Simulation summary

r2SCAN+rVV10 run on Ba4Co2Se4I5 (space group I4/m) finished: absolute value of eQV_zz/h at the cobalt nucleus = 101 MHz, highest ν_NQR(Co) = 21.7 MHz, EFG tensor eigenvalue V_zz for Se = -16.1 ×10²¹ V/m², EFG asymmetry (Se) = 0.75
r2SCAN run on CaFeSi3 (space group I4mm) finished: Ca 3d partial density of states at the Fermi level per eV per Ca atom = 0.28, Fe 3d partial density of states at the Fermi level per eV per Fe atom = 1.14, Si 3p partial density of states at the Fermi level per eV per Si atom = 0.25